First-principles data

[r2SCAN+rVV10 with HSE06 band edges] orthorhombic Ca3SiO(110) covered by bct In(101) (remark: this method failed a lab check: a barrier's change between two metals on one substrate): electron barrier = 0.765 eV, hole barrier = -0.212 eV
[r2SCAN+rVV10] Fdd2 Y3Ge5(001) on C2/m Sc2Si2O7(110): shortest distance across = 2.11 Å, interface dipole = 0.228 eV
[r2SCAN+rVV10 with HSE06 band edges] cubic GaSb(111)B with a rhombohedral La2GeI2(0001) overlayer, lattice match 2: valence offset (film less substrate) = -0.207 eV, conduction offset (film less substrate) = -0.185 eV
[r2SCAN+rVV10 with HSE06 band edges] orthorhombic SrZrO3(010) with a tetragonal Ba2ZnN2(001) overlayer: valence offset (film less substrate) = 1.99 eV, conduction offset (film less substrate) = -2.13 eV
[r2SCAN+rVV10] Pd(001) on WO3(001) (monoclinic tungsten trioxide structure) (remark: this method failed a lab check: a work of adhesion's change between two substrates): work of separation = 0.710 J/m², work of adhesion (at most twice the metal's surface energy) = 0.709 J/m², contact angle = 131 degrees
[r2SCAN+rVV10] P63/mmc Tl(0001) on F-43m CdTe(110), fit 3 (remark: this method failed a lab check: work of separation): work of separation = 0.438 J/m²
[r2SCAN+rVV10] Fm-3m BaF2(111) on R-3m Sb2Te3(0001), fit 2: work of separation = 0.220 J/m², shortest distance across = 3.19 Å, interface dipole = -0.107 eV
[r2SCAN meta-GGA] BaTa2Nb2O6 (P4/mmm): formation energy = -2.68 eV per atom
[evGW0] FeSi2 (Cmce): theoretical band gap = 0.94 eV [measured: band gap 0.87 eV (β, pseudo-direct, approximate)]
[r2SCAN meta-GGA] Ti3Sn in contact with Al2O3 (remark: a learned potential made the glass): work function of the parted electrode = 3.64 eV, unrelaxed work of separation = 1.72 J/m²
[r2SCAN+rVV10] film of body-centered cubic K(110) on antifluorite K2S(110), lattice match 2 (remark: this method failed a lab check: work of separation): work of separation = 0.332 J/m²
[r2SCAN with HSE06 band edges] Ti3Sc in contact with Al2O3 (remark: a learned potential made the glass; doubtful): hole barrier = 4.78 eV
[r2SCAN+rVV10] film of B1 LiF(100) on tetragonal Cu2CdGeSe4(001): work of separation = 0.285 J/m², shortest distance across = 2.44 Å, interface dipole = -0.628 eV
[r2SCAN+rVV10] film of hexagonal Pt2B(10-10) on B1 MgO(100) (remark: this method failed a lab check: work of separation): work of separation = 1.14 J/m²
[HSE06 + SOC] Cd0.8125Zn0.1875Se/Mg0.5Cd0.5S heterostructure on a (001) InP substrate: electron barrier from the first layer into the second = 0.611 eV, hole barrier from the first layer into the second = 0.951 eV, theoretical first layer's gap = 1.46 eV, theoretical second layer's gap = 3.02 eV
[r2SCAN+rVV10] film of hexagonal NbN(10-10) on tetragonal Ba4Sb2O(001) (remark: this method failed a lab check: work of separation): work of separation = 0.841 J/m²